With r²SCAN+rVV10, we obtain for SrAgBi (space group P4/nmm, no. 129) a calculated density of 7.65 g/cm^3, a cohesive energy of the solid of 3.23 eV atom⁻¹ and a D(EF) of 0.036 per eV per atom. Calculations on D8m pentamolybdenum trisilicide with GGA-PBE yield a calculated density of 8.12 g/cm^3, an energy above the convex hull of competing phases of -28 meV atom⁻¹, a cohesive energy of the solid of 6.05 eV atom⁻¹ and a D(EF) of 0.55 per eV per atom. Experimentally, it has a density of 8.24 g/cm³ (tetragonal). With r²SCAN+rVV10, we obtain for layered alpha-lithium aluminate a calculated minimum direct band gap of 7.64 eV. With a learned potential, on slabs that it relaxed and DFT didn't, we obtain for ReTeS (space group F-43m, no. 216) a Wulff-averaged surface energy from slabs optimized by a machine learning interatomic potential without DFT relaxation of 0.93 J/m², a relative area of the predominant {hkl} family on the equilibrium crystal shape (ECS), from MLIP-optimized slabs without DFT reoptimization of 60 %, a flatness of the equilibrium crystal shape from slabs relaxed with a machine-learning potential rather than DFT of 1, a Wulff shape elongation (MLIP-relaxed slabs, no DFT relaxation) of 1 and a Wulff particle sphericity Ψ (surface slabs relaxed by a machine-learning force field, not DFT) of 0.91. With VASP (r²SCAN) with the Fermi model, we obtain for 20 nm of Si with 4.6×10²⁰ cm⁻³ P on 1×10¹⁸ cm⁻³ In, after 0.035 s at 1200 °C a R_□ of 169 Ω/sq and an active dopant concentration at zero depth of 27.5 10¹⁹ cm⁻³. Calculations on dolomite-type CaSn(BO3)2 with GGA-PBEsol yield a calculated minimum direct band gap of 4.27 eV. Calculations on rock-salt barium sulfide (gap: HSE06, wavelength: 589, thickness: 500) with r²SCAN with independent particles and HSE06's gap, where absorption reaches 1 per μm (remark: by direct transitions alone, 0.14 eV above the indirect gap) yield an E(α = 1 μm⁻¹) of 3.28 eV. With HSE, we obtain for La2ZnO4 (space group Cmce, no. 64) a calculated minimum direct band gap of 3.29 eV.